Q: What does mBEEF give for a neutral Pd vacancy (12-fold site) in YPd5Sn [P4/mmm] (28-atom cell, from the pure elements) (remark: doubtful: it includes the strain energy of another functional's geometry)?
A: The ΔEf is 1.68 eV.

Task: estimate the r2SCAN result for La2Ru2Al [C2/c].
Answer: a-axis lattice constant 10.21 Å, b-axis length 5.955 Å, cell length c 7.850 Å, volumetric mass density 7.563 g/cm3, average distance from each atom to its closest neighbor 2.587 Å and β angle of the conventional unit cell 111.1 degrees

Task: estimate the GAM result for a freestanding sheet of monoclinic TiCo₂Se₃ [P2₁/m] (1 layer).
Answer: spin polarization near the Fermi level -82.44 % and largest local magnetic moment (spin contribution) 1.767 μ_B

Q: What does HSE06 give for N substituting for O in IrO2 [Pa-3] (1 in 16)?
A: The DOS within ~0.4 eV of EF is 0.465 states/eV per atom.

Q: What does HISS give for the (112̄0) surface of rhombohedral Mn₂ZnC [R3̄m] (5.6 Å film)?
A: The calculated E_gap is 0.00 eV.

Q: What does BEEF-vdW give for the (010) surface of orthorhombic ZnTe [Pmmn] (13.2 Å film)?
A: The electron affinity is 3.76 eV.
In experiments on ZnTe (F-43m), the electron affinity is 3.5 eV (300 K).

Task: estimate the PBEsol result for the (001) surface of orthorhombic CaIrGa₄ [Pmma] (13.8 Å film).
Answer: DOS within ~0.2 eV of EF 0.399 states/eV per atom

Q: What does MACE-MPA-0 (machine-learned potential) give for the (010) surface of orthorhombic La₃Ni₂Si₃ [Cmcm] (10.9 Å film)?
A: The surface formation energy is 0.83 J/m².

Q: What does r2SCAN+rVV10 give for a neutral W vacancy (V_W) (next to 3 S and 3 Se) in hexagonal W₃MoS₆Se₂ [P6̄m2] (36-atom cell, from the pure elements)?
A: The ΔEf is 5.56 eV.

Task: estimate the r2SCAN result for an In dopant on a Si site (In_Si) in tetragonal NbCoSi [P4/nmm] (1 in 8).
Answer: DOS within ~0.4 eV of EF 0.470 states/eV per atom

Q: What does HSE06 give for a N dopant on an O site (N_O) in monoclinic Cs₂UO₂Cl₄ [C2/m] (25% N) (remark: doubtful)?
A: The calculated widest DOS gap near the Fermi level EF is 2.003 eV.

Q: What does r2SCAN give for the (100) surface of tetragonal V₂WSi₂ [P4/mbm] (19.3 Å film)?
A: The average distance from each atom to its closest neighbor is 2.429 Å, the slab thickness between the outermost nuclei is 18.03 Å and the minimum nearest-neighbour distance is 2.363 Å.

Q: What does PBEsol give for rhombohedral Sc₃In₂Al₃N₈ [R3m]?
A: The Hill shear modulus is 135.9 GPa, the E_VRH is 337.4 GPa, the elastic tensor component C11 is 413.6 GPa and the elastic tensor component C12 is 136.9 GPa.

Q: What does PBEsol+DMFT give for rhombohedral Co₃Ni₂ [R3̄m]?
A: The largest long-lived d-shell local moment in the paramagnetic state is 0.758 μ_B, the largest instantaneous d-electron local moment is 1.616 μ_B and the quasi-particle mass in units of the bare band mass is 2.106.

Task: estimate the r2SCAN result for Sb substituting for Sn in Ca6Sn2NF [I4/mmm] (1 in 6).
Answer: a-axis lattice constant 6.902 Å, cell length c 9.791 Å, average bond length at the dopant site (12 nearest neighbors) 3.482 Å and per-atom volume change ΔV/V0 -0.312 %

Q: What does BEEF-vdW give for the (001) surface of orthorhombic Ti₂IrRh [Cmcm] (8.5 Å film)?
A: The DOS within ~0.2 eV of EF is 0.908 states/eV per atom.

Task: estimate the PET-OMat-S (machine-learned potential) result for orthorhombic Cr₃Pt₅ [Cmmm].
Answer: incompressibility 173 GPa

Q: What does mTASK give for a (001) thin film of LaRhAl₂ (about 11 Å thick (on the ordered crystal's own axes))?
A: The vacuum work function is 3.71 eV.

Task: estimate the HSE06+D3 result for a freestanding sheet of monoclinic SnPtS₂Se₂ [C2/m] (2 layers).
Answer: ionization energy 6.23 eV

Q: What does PET-MAD-S 1.6+D3(BJ) (machine-learned potential) give for tetragonal LaOAt [P4/nmm]?
A: The Hill shear modulus is 23.62 GPa, the E_VRH is 57.07 GPa, the elastic tensor component C11 is 97.09 GPa, the elastic tensor component C12 is 22.60 GPa, the elastic tensor component C13 is 16.60 GPa and the elastic tensor component C33 is 31.44 GPa.

Q: What does DD-r2SCANH give for an O dopant on a Cl site (O_Cl) (site 2 of 2) in rhombohedral Cu₂SnCl₆ [R3] (1 in 24)?
A: The total magnetic moment per cell is 1 μ_B and the largest local magnetic moment (spin contribution) is 0.622 μ_B.

Q: What does HSE06 give for CoSi [Pnma]?
A: The DOS within ~0.2 eV of EF is 0.156 states/eV per atom, the spin polarization near the Fermi level is 19.02 % and the largest local magnetic moment (spin contribution) is 0.798 μ_B.

Q: What does PET-MAD-S 1.6 (machine-learned potential) give for orthorhombic Cs₃NaTe₄ [Immm]?
A: The incompressibility is 12 GPa.

Q: What does r2SCAN+rVV10 give for a neutral Sr vacancy (V_Sr) in triclinic BaSr₂CrF₈ [P1̄] (36-atom cell, from the pure elements)?
A: The ΔEf is 5.09 eV.